Calculations on AcBN$_2$ (P-1) with r2SCAN+rVV10 yield a density of 8.00 g/cm³, an energy above competing phases of -18 meV/atom and a cohesive energy of 6.49 eV/atom. Calculations on LiZr2PS2 (P63/mmc) with r²SCAN yield a density of 4.27 g/cm³, an energy above competing phases of 41 meV/atom, a cohesive energy of 5.36 eV/atom and a states at Fermi level of 0.32 per eV per atom. Calculations on Ba$_4$IrO$_6$(O$_2$) (P2$_1$/m) with r²SCAN yield a density of 6.95 g/cm³ and a cohesive energy of 5.12 eV/atom. Calculations on intermetallic Cs$_6$CdTl$_6$Sn$_6$ (R-3) with r²SCAN yield a density of 5.96 g/cm³ and a cohesive energy of 2.18 eV/atom. With r²SCAN, we obtain for intermetallic Mn$_2$Co$_3$Be$_{20}$Al$_5$ (I-4m2) a density of 3.69 g/cm³, an energy above competing phases of 10 meV/atom, a cohesive energy of 4.08 eV/atom and a states at Fermi level of 0.17 per eV per atom. Calculations on Y4InN5 (C2/m) with r²SCAN yield a density of 6.29 g/cm³, an energy above competing phases of 44 meV/atom and a cohesive energy of 5.83 eV/atom. Calculations on WC-type niobium mononitride with r²SCAN yield a density of 8.17 g/cm³, an energy above competing phases of 6 meV/atom, a cohesive energy of 6.94 eV/atom and a states at Fermi level of 0.08 per eV per atom. When NbN (B1 (NaCl), Fm-3m) is measured, the density is 8.43 g/cm³. When NbN (phase not stated) is measured, the cohesive energy is 347 kcal/mol, or 7.52 eV per atom. Calculations on SrZr(BO$_3$)$_2$ (R-3) with r²SCAN yield a density of 4.02 g/cm³, an energy above competing phases of -7 meV/atom and a cohesive energy of 6.84 eV/atom. With r²SCAN, we obtain for La2AlWN5 (Cc) a density of 6.82 g/cm³, an energy above competing phases of 158 meV/atom and a cohesive energy of 6.12 eV/atom. Calculations on Ga2V3S6 (P-3m1) with r²SCAN yield a density of 3.83 g/cm³, an energy above competing phases of 56 meV/atom and a cohesive energy of 4.46 eV/atom. With r²SCAN, we obtain for V3O4 (I41md) a density of 4.80 g/cm³ and an energy above competing phases of 5 meV/atom. With r²SCAN, we obtain for Au$_2$RuO$_3$ (gold ruthenium oxide) (P-31m) a density of 10.83 g/cm³, a cohesive energy of 4.10 eV/atom and a states at Fermi level of 0.227 per eV per atom. With r²SCAN, we obtain for Co2As (Pnma) a density of 8.81 g/cm³, an energy above competing phases of 126 meV/atom, a cohesive energy of 4.12 eV/atom and a states at Fermi level of 0.32 per eV per atom. In experiments on Co2As (phase not stated), the density is 8.28 g/cm³. With r2SCAN+rVV10, we obtain for Y2Zn2Se5 (Pmn21) a density of 5.02 g/cm³, an energy above competing phases of 45 meV/atom and a cohesive energy of 4.38 eV/atom. With r2SCAN+rVV10, we obtain for SbTe$_2$IO$_{12}$ (P-1) a density of 6.33 g/cm³, an energy above competing phases of 20 meV/atom and a cohesive energy of 3.60 eV/atom. With r²SCAN, we obtain for Ni3Pd5 (Im-3m) a density of 10.89 g/cm³, an energy above competing phases of 64 meV/atom, a cohesive energy of 4.26 eV/atom and a states at Fermi level of 1.18 per eV per atom. With r²SCAN, we obtain for SrTeF$_6$ (P-1) a density of 4.26 g/cm³, an energy above competing phases of 5 meV/atom and a cohesive energy of 4.17 eV/atom. Calculations on Mo2Ni3Si (P63/mmc) with r²SCAN yield a density of 9.11 g/cm³, a cohesive energy of 5.33 eV/atom and a states at Fermi level of 0.71 per eV per atom. Calculations on Mg$_2$TiNbO$_5$N (Pbca) with r²SCAN yield a density of 4.33 g/cm³, an energy above competing phases of 46 meV/atom and a cohesive energy of 6.12 eV/atom. With r2SCAN+rVV10, we obtain for Nb$_2$SeO$_6$ (C2) a density of 4.92 g/cm³, an energy above competing phases of 30 meV/atom and a cohesive energy of 6.08 eV/atom. Calculations on Y$_2$Pt$_2$Te$_5$ (yttrium platinum telluride) (P4$_2$/m) with r2SCAN+rVV10 yield a density of 7.68 g/cm³, an energy above competing phases of 234 meV/atom and a cohesive energy of 4.59 eV/atom. Calculations on Bi2Sb3P3 (P4/mmm) with r2SCAN+rVV10 yield a density of 7.18 g/cm³, an energy above competing phases of 313 meV/atom, a cohesive energy of 2.71 eV/atom and a states at Fermi level of 0.41 per eV per atom. Calculations on MoMn$_3$AlAs$_4$ (molybdenum manganese aluminum arsenide) (Cm) with r2SCAN+rVV10 yield a density of 6.17 g/cm³, an energy above competing phases of 141 meV/atom, a cohesive energy of 3.91 eV/atom and a states at Fermi level of 0.35 per eV per atom. Calculations on ScFe$_4$Si$_2$ (scandium iron silicide) (Pnnm) with r²SCAN yield a density of 5.84 g/cm³, an energy above competing phases of 20 meV/atom, a cohesive energy of 4.96 eV/atom and a states at Fermi level of 0.49 per eV per atom.